Computed values

r2SCAN+rVV10 gives a free-standing (001) film of 6 cation layers cut from polar orthorhombic (Pca21) HfO2 (polar axis c, with 1 H2O taken up on each face per 26 Å² cell, faces named by its polarization as cut) (remark: not checked against measurements; the film left that phase as it relaxed, and what it became depends on the search; sensitive to the arrangement of H; the k-mesh can miss a band edge) an ionisation energy EI on the P+ side of 6.83 eV, an ionization energy of the negative polar surface of 6.83 eV, an electron affinity (EA) on the face with positive polarisation charge of 2.23 eV, an EA (negative polar face) of 2.22 eV and a theoretical bandgap energy (counting any surface states) of 4.60 eV. r2SCAN+rVV10 gives a substrate-free ZrO₂ film 7 cation layers thick, cut parallel to the (110) plane of the monoclinic P21/c crystal (adsorbate-free) (remark: not checked against measurements; the k-mesh can miss a band edge) an IE (higher-E_vac face) of 5.71 eV, an ionisation energy on the lower-vacuum-level side of 5.65 eV, an electron affinity (EA) at the higher-vacuum-level face of 1.90 eV, an electron affinity (EA) on the lower-vacuum-level side of 1.84 eV and a theoretical bandgap energy (counting any surface states) of 3.81 eV. one-shot HSE06 on r2SCAN+rVV10 orbitals and geometries predicts that a free-standing (010) film of 6 cation layers cut from monoclinic (P21/c) Hf0.5Zr0.5O2 (Hf and Zr in alternate planes, 2×1 cell, bare) (remark: not checked against measurements; the k-mesh can miss a band edge) has an ionization energy averaged over both surfaces of 9.00 eV, an electron affinity referenced to the mean vacuum level of the two surfaces of 3.67 eV and a theoretical bandgap energy (counting any surface states) of 5.33 eV. r2SCAN+rVV10 predicts that a free-standing wurtzite (P6_3mc) AlN(101̄0) slab with 2 cation layers (adsorbate-free) (remark: the same calculation in HSE06 missed its lab check; it may have no barrier to the lower form; only metastable; the k-mesh can miss a band edge) has a depth of the bulk valence band maximum below the average of the two surface vacuum levels of 6.22 eV.